Computed values

BaNCOI (Pnma), Si_C center, substitution level 1/8 | r2SCAN | theoretical widest DOS gap near the Fermi level EF 2.970 eV | theoretical energy gap between occupied and unoccupied states 2.970 eV
intermetallic Ba2RhNi2 (R-3m), (10-10) surface, 3.7 Å thick film | HSE06 (remark: doubtful: a label or description may not fit the structure that was computed) | DOS near EF (about ±0.2 eV) 0.458 states/eV per atom | spin polarisation near the Fermi level 27.76 % | maximum local spin moment 0.988 Bohr magnetons
intermetallic Hf9TiIn2 (P4/mmm), Ta_Hf center (site 2 of 4), substitution level 1/18 | PBEsol | energy of substitution 0.5 eV
intermetallic Rh2Pt (P-3m1), neutral V_Pt center, 27-atom cell, Pt-rich growth conditions | PBEsol | ΔEf 1.5 eV
intermetallic Pd9Cu2Bi (P4/mmm) | v2-sregTM | DOS near EF (about ±0.4 eV) 0.828 states/eV per atom
Sr2RhPtN (P4/mmm), As substituting for N, 1 in 6 | HSE06 | DOS near EF (about ±0.4 eV) 0.238 states/eV per atom
RbAuTe (rubidium gold telluride) (P6_3/mmc), (11-20) surface, 7.0 Å thick film | HSE06 (remark: doubtful: it includes the strain energy of another functional's geometry) | E_surf 0.2 J m-2
intermetallic Ca2Ir3ZnGa4 (P-4m2), neutral C_i center, 30-site supercell | PBEsol | max. displacement of host atoms 0.436 Å
Mn8Al7As (manganese aluminum arsenide) (I4/mmm), near pair | PBEsol+DMFT | maximum long-time d-shell magnetic moment in the paramagnetic phase 2.578 Bohr magnetons | maximum instantaneous local moment of a d shell 2.986 Bohr magnetons
Mg4ZnIn5 (P-1) | PBEsol+D3(BJ) (remark: doubtful: it includes the strain energy of another functional's geometry) | E_f -0.1 eV/atom
intermetallic Sr2Ir4ZnSn3 (P-4m2), neutral Ir_Sn center (4-fold site), 30-site supercell | r2SCAN | average displacement of first-nearest-neighbor atoms away from the defect site -0.108 Å | max. displacement of host atoms 0.108 Å
intermetallic LaRhGa3 (I4mm), (100) surface, 6.4 Å thick film | PBEsol | E_surf 1.3 J m-2
PtTe2 (P63mc), sheet, 3 layers | HSE06+D3(BJ) | DOS near EF (about ±0.2 eV) 0.184 states/eV per atom
HfZr3N2 (hafnium zirconium nitride) (Amm2) | HSE06 (remark: doubtful: it includes the strain energy of another functional's geometry) | E_f -1.3 eV/atom
Si3Ge2Sn (Pmm2) | r2SCAN | cell parameter a 4.020 Å | lattice parameter b 4.031 Å | unit-cell parameter c 17.17 Å
intermetallic YAl (Pm-3m), neutral V_Al center, 32-atom cell, Al-rich growth conditions | MACE-MPA-0 (machine-learned potential) | ΔEf 1.4 eV
MgBeSe2 (P3m1), (11-20) surface, 9.7 Å film | PBEsol+D3(BJ) (remark: doubtful: it includes the strain energy of another functional's geometry) | E_surf 0.7 J m-2
NbNi14Zn (P4/mmm), Co substituting for Ni (site 4 of 5), 1 in 28 | PBEsol | energy of substitution 0.3 eV
Ba2CaGeTe4 (P2/m) | r2SCAN | average electron effective mass 0.43 m_e
Ca5LaN4 (calcium lanthanum nitride) (C2/m), (100) surface, 7.6 Å thick film | r2SCAN+SOC | DOS near EF (about ±0.2 eV) 0.488 states/eV per atom
Ag2ClBr (I-42d), (110) surface, 6.4 Å film | PET-MAD-S 1.6 (machine-learned potential) | E_surf 0.1 J m-2
TiSi6C7 (Imm2) | PBEsol+DMFT | maximum long-time d-shell magnetic moment in the paramagnetic phase 0.022 Bohr magnetons | maximum instantaneous local moment of a d shell 1.431 Bohr magnetons
intermetallic Rh2CoCu2Al5 (Amm2), (010) surface, 4.2 Å thick film | HSE06 | magnetic moment per atom 0.2 μB per atom
cadmium metastannate (R3c) | SevenNet-0 (machine-learned potential) | single-crystal elastic constant C44 64.10 GPa | Poisson's ratio (Voigt–Reuss–Hill average) 0.314 | polycrystalline longitudinal elastic wave velocity vl 5.708 km/s | polycrystalline transverse sound velocity 2.973 km/s | θD from the mean sound velocity 420.9 K [measured: CdSnO3 (perovskite structure, Pnma): longitudinal speed of sound 6.33 km/s (polycrystal), transverse speed of sound 3.38 km/s (polycrystal)]
LaPdCuGa (R3m), (11-20) surface, 4.3 Å film | PBEsol | DOS near EF (about ±0.2 eV) 0.901 states/eV per atom
MgZrSb (magnesium zirconium antimonide), (100) slab, about 11 Å thick, orientation given in the ordered crystal's axes, with cadmium in place of the outermost magnesium | LDA | work function Φ 4.1 eV
Ca4SnTe5 (I4/mmm) | PBEsol | mean atomic volume 31 A^3/atom
Ta4CoSi (tantalum cobalt silicide) (P4/mcc), (101) surface, 7.7 Å thick film | HSE06 | DOS near EF (about ±0.2 eV) 0.586 states/eV per atom
Ca4MgTe5 (calcium magnesium telluride) (R-3m) | rSCAN (remark: doubtful: it includes the strain energy of another functional's geometry) | E_f -1.7 eV/atom
LiNbO3-type zinc metastannate, Ag_Sn center, substitution level 1/8 | PBEsol | energy of substitution 6.5 eV
W2Rh3Zn (P4/mmm) | PET-MAD-S 1.6 (machine-learned potential) | lowest optical-branch frequency at the BZ center (negative for an imaginary mode) 76.52 cm⁻¹
orthorhombic beryllium silicon nitride (Pna2_1), Sb_Be center, substitution level 1/8 | optB86b-vdW (remark: doubtful: the moment doesn't fit the electron count, so bands are partly filled on this k-mesh) | total magnetization of the cell 0.784 Bohr magnetons | maximum local spin moment 0.168 Bohr magnetons